Simulation summary

PBEsol ΔSCF on r²SCAN+rVV10 geometries predicts that an S atom (bonded to H and C, and to Ni of the surface) of intact adsorbed BuSH on bare NiAl(110) (coverage 1.08 per nm²) (remark: its lab check passed, but had no case like this) has a core-level S 2p3/2 binding energy (from the Fermi level, calibrated to one measured line) of 163.62 eV.

PBEsol ΔSCF on r²SCAN+rVV10 geometries gives an S atom (in a molecule with no bond to the surface; bonded to H and C; accepting an H bond from O) of intact adsorbed PhSH on α-cristobalite SiO2(101) surface with 4.9 single silanol groups per nm² (adsorbate coverage of 0.61 per nm²) (remark: its lab check passed, but had no case like this) a core-level S 2p3/2 binding energy (from the vacuum level of the adsorbate-free surface, calibrated to one measured line) of 169.23 eV.

PBEsol ΔSCF on HSE06+D3(BJ) geometries gives the mean line of the regular S atoms inside the monolayer MoS2 in a stack of amorphous SiO2 on monolayer MoS2 (remark: one small model of the interface) a core-level S 2p3/2 binding energy (from the valence band maximum of monolayer MoS2, calibrated to one measured line) of 161.36 eV.

PBEsol ΔSCF on r²SCAN+rVV10 geometries gives an S atom (bonded to H and C, and to 2 W of the surface) of intact adsorbed EtSH on clean (110) surface of tungsten (adsorbate coverage of 0.88 per nm²) (remark: its lab check passed, but had no case like this; at best metastable, as a reacted form is lower) a core-level S 2p3/2 binding energy (from the Fermi level, calibrated to one measured line) of 164.09 eV.

PBEsol ΔSCF on r²SCAN+rVV10 geometries gives an S atom (bonded to H and C, and to Ti of the surface) of intact adsorbed BuSH on bare TiN(100) surface (adsorbate coverage of 0.86 per nm²) (remark: its lab check passed, but had no case like this) a core-level S 2p3/2 binding energy (from the Fermi level, calibrated to one measured line) of 164.31 eV.

RPBE ΔSCF on r²SCAN+rVV10 geometries gives an S atom (bonded to 2 H, and to 2 Ru of the surface) of intact adsorbed H2S on bare RuAl(110) surface (adsorbate coverage of 1.00 per nm²) (remark: its lab check passed, but had no case like this; at best metastable, as a reacted form is lower) a core-level S 2p3/2 binding energy (from the Fermi level, calibrated to one measured line) of 164.23 eV.

r²SCAN ΔSCF on r²SCAN+rVV10 geometries gives an S atom (bonded to H and C, and to Zr of the surface; donating an H bond to O) of intact adsorbed EtSH on clean (-111)-oriented monoclinic ZrO2 surface (adsorbate coverage of 0.75 per nm²) (remark: its lab check passed, but had no case like this) a core-level S 2p3/2 binding energy (from the vacuum level of the adsorbate-free surface, calibrated to one measured line) of 168.30 eV.

r²SCAN ΔSCF on r²SCAN+rVV10 geometries gives an S atom (in SH; bonded to H, and to Mg of the surface; accepting an H bond from O) of reacted H2S (split into SH (on Mg) and H (on O)) on bare MgO(100) surface (adsorbate coverage of 0.71 per nm²) (remark: its lab check passed, but had no case like this; other products may be lower) a core-level S 2p3/2 binding energy (from the vacuum level of the adsorbate-free surface, calibrated to one measured line) of 165.60 eV.

r²SCAN ΔSCF on r²SCAN+rVV10 geometries gives an S atom (in SH; bonded to H, and to Al of the surface) of reacted H2S (split into SH (on Al) and H (on O)) on bare amorphous Al2O3 (coverage 0.90 per nm²) (remark: its lab check passed, but had no case like this; one small patch, and a learned potential made the glass; other products may be lower) a core-level S 2p3/2 binding energy (from the vacuum level of the adsorbate-free surface, calibrated to one measured line) of 167.66 eV.

HSE06 ΔSCF on r²SCAN+rVV10 geometries predicts that an S atom (in C2H5S; bonded to C, and to 2 Hf of the surface) of reacted EtSH (split into C2H5S (on Hf) and H (on O)) on clean (001)-oriented monoclinic HfO2 surface (adsorbate coverage of 0.95 per nm²) (remark: its lab check passed, but had no case like this; the surface is metastable, as it has a lower form; other products may be lower) has a core-level S 2p3/2 binding energy (from the vacuum level of the adsorbate-free surface, calibrated to one measured line) of 167.37 eV.

HSE06 ΔSCF on r²SCAN+rVV10 geometries gives an S atom (bonded to 4 F) of gaseous sulfur tetrafluoride (SF4) (in the isolated-molecule limit) a core-level S 2p3/2 binding energy (from the vacuum level, calibrated to one measured line) of 177.76 eV and a core-level S 2p3/2 binding-energy shift (relative to S bonded to 2 H in gaseous H2S) of 7.56 eV.

RPBE ΔSCF on r²SCAN+rVV10 geometries gives an S atom (bonded to H and C, and to Ta of the surface) of intact adsorbed EtSH on bare cubic TaN(100), distorted (coverage 0.65 per nm²) (remark: its lab check passed, but had no case like this; the thin slab distorts; the surface is metastable, as it has a lower form; the slab is probably too thin, so it may be 0.4 eV off) a core-level S 2p3/2 binding energy (from the Fermi level, calibrated to one measured line) of 164.19 eV.

r²SCAN ΔSCF on r²SCAN+rVV10 geometries gives an S atom (bonded to 4 F, and to 2 Ru of the surface) of intact adsorbed SF4 on bare Ru(0001) (coverage 0.99 per nm²) (remark: its lab check passed, but had no case like this; at best metastable, as a reacted form is lower) a core-level S 2p3/2 binding energy (from the Fermi level, calibrated to one measured line) of 166.39 eV.

r²SCAN ΔSCF on r²SCAN+rVV10 geometries gives an S atom (bonded to 2 C, and to Rh of the surface) of intact adsorbed thiophene on clean (111) surface of rhodium (adsorbate coverage of 1.01 per nm²) (remark: its lab check passed, but had no case like this; at best metastable, as a reacted form is lower) a core-level S 2p3/2 binding energy (from the Fermi level, calibrated to one measured line) of 163.58 eV.

HSE06 ΔSCF on HSE06+D3(BJ) geometries gives the mean line of the regular S atoms inside the monolayer MoS2 in a stack of amorphous Al2O3 on single-layer MoS2 (remark: one small model of the interface) a core-level S 2p3/2 binding energy (from the valence band maximum of monolayer MoS2, calibrated to one measured line) of 160.82 eV.

RPBE ΔSCF on r²SCAN+rVV10 geometries predicts that an S atom (in C6H13S; bonded to C, and to 3 Mo of the surface) of reacted HexSH (split into C6H13S (on Mo) and H (on Mo)) on Mo(110) with one threefold-site O atom per two top-layer Mo atoms (2×1 periodicity) (adsorbate coverage of 0.89 per nm²) (remark: its lab check passed, but had no case like this; other products may be lower) has a core-level S 2p3/2 binding energy (from the Fermi level, calibrated to one measured line) of 162.31 eV.